{"compound": "Cd3BeSeTe3", "space_group": "Pmm2", "method": "GGA-PBEsol", "calculated minimum direct band gap [eV]": 0.911}
{"compound": "Ge3S4Te2", "space_group": "P-3m1", "system": "fixed Hf3S4Te2 cell", "method": "N12", "calculated band gap E_g [eV]": 0.0}
{"compound": "ordered In0.4Al0.6P", "space_group": "I-4m2", "system": "at a pressure of 2 GPa", "method": "GGA-PBEsol", "remark": "without LO-TO splitting", "top zone-centre optical mode [cm-1]": 451}
{"compound": "Al2NP", "space_group": "Pmn21", "system": "(001) in-plane biaxial strain of -1%", "method": "PET-MAD-S 1.6 (machine-learned potential)", "atomic volume [Å3/atom]": 14}
{"compound": "Li2HfCl6", "space_group": "R-3", "system": "-1% uniaxial strain along [11-20]", "method": "HSE06+D3", "⟨ε_⊥⟩ [%]": 0.128}
{"compound": "AuGaO2", "space_group": "P63/mmc", "method": "HSE", "ΔH_f [eV per atom]": -1.2}
{"compound": "ZrFe4Pd", "space_group": "F-43m", "method": "GGA-PBEsol", "ΔH_f [eV per atom]": -0.2}
{"compound": "Na4GaBr5", "space_group": "I4/m", "method": "r²SCAN", "remark": "without LO-TO splitting", "top zone-centre optical mode [cm-1]": 165}
{"compound": "Sc3Pd", "space_group": "Immm", "method": "GGA-PBEsol", "density of states within about 0.4 eV of the Fermi energy [states/eV per atom]": 1.048, "ω_max(Γ) of the simulation cell [cm-1]": 241.4}
{"compound": "ZrIrCu", "space_group": "Cmcm", "system": "at a pressure of 20 GPa", "method": "r²SCAN+D3(BJ)-ATM+SOC", "density of states within about 0.2 eV of the Fermi energy [states/eV per atom]": 0.510}
{"compound": "BiGaF6", "space_group": "R-3", "system": "(11-20) in-plane biaxial strain of +1%", "method": "PET-OMAD-S (machine-learned potential)", "atomic volume [Å3/atom]": 16}
{"compound": "NaTl2GaF6", "space_group": "P-3m1", "method": "r²SCAN", "frequency of the lowest Γ-point optical mode (negative values denote imaginary frequencies) [cm-1]": 40.88, "relative permittivity ε_r (electronic contribution, averaged over directions)": 2.491, "n_∞ (orientational average)": 1.578, "signed birefringence (n_ε − n_ω)": -0.112}
{"compound": "Ti5Mn3Ge4", "space_group": "C2/m", "method": "r²SCAN", "remark": "doubtful", "ΔH_f [eV per atom]": -0.6}
{"compound": "BaSr3Sb2O", "space_group": "I4mm", "method": "r²SCAN0+SOC", "calculated band gap E_g [eV]": 2.1}
{"compound": "CsHF", "space_group": "C2/m", "system": "ε_[100] = +1.5%, uniaxial", "method": "GGA-PBEsol", "a [Å]": 5.922, "unit-cell parameter b [Å]": 5.810, "mass density [g/cc]": 3.672, "average nearest-neighbor distance ⟨d_NN⟩ [Å]": 1.982, "minimum distance from H to its nearest neighbors [Å]": 0.773, "maximum first-shell bond length around hydrogen [Å]": 0.773}
{"compound": "Y2InSbO7", "space_group": "Ama2", "method": "r²SCAN", "calculated minimum direct band gap [eV]": 3.497, "measured": "Y2InSbO7 (pyrochlore, Fd-3m): optical gap = 2.62 eV"}